Computed values

Ca3CdS4 (P-43m) by DFT-r2SCAN → a-axis lattice thermal conductivity at 300 K (r2SCAN, phonon BTE) 5.50 W m-1 K-1, phonon thermal conductivity along b at 300 K from r²SCAN Boltzmann transport calculations 5.50 W m-1 K-1, lattice thermal conductivity along the c axis at 300 K (BTE, r2SCAN) 5.50 W m-1 K-1, mean free path above which phonons carry half of the heat at 300 K (Boltzmann transport, r²SCAN) 20.4 nm, lattice contribution to the thermal conductivity at 300 K (directional average, single isotope per element, r2SCAN + BTE) 5.57 W m-1 K-1, four-phonon contribution to the total scattering rate of heat-carrying phonons at 300 K (BTE, r2SCAN) 10.3 %
In2Se2S (I41md) by DFT-HSE06 → volume per atom 34 Å³ per atom
InAlSb2 (R3m) by Boltzmann equation in the hybrid HSE06 → relative coherence contribution to the lattice thermal conductivity at 300 K (HSE06) 0.20 %, lattice thermal conductivity anisotropy ratio κ_max/κ_min at 300 K (BTE, HSE06) 1.40, smallest principal value of the HSE06 BTE lattice thermal conductivity tensor at 300 K 14.76 W m-1 K-1, mean phonon Γ/ω (HSE06, 300 K) 0.5 %, average lattice thermal conductivity at 300 K from the Boltzmann transport equation (HSE06) 18.68 W m-1 K-1
tetragonal calcium titanate perovskite by MPB, on r2SCAN with the gap of HSE06 → smallest centre-to-centre separation of a waveguide pair at λ = 450 nm 587 nm
SO2 (sulfur dioxide) (Aea2) by r2SCAN+rVV10 → E_form -1.1 eV/atom
SiSe (silicon monoselenide) (P21/c) by DFT-HSE06 → calculated lowest direct bandgap 1.03 eV
Ti5Al2C3 MAX phase(01-12) by DFT-r2SCAN → surface energy per unit area 2.1 J m-2
AgZnGaS3 (C2221) by DFT-r2SCAN → shear modulus 26 GPa, Young's modulus 69 GPa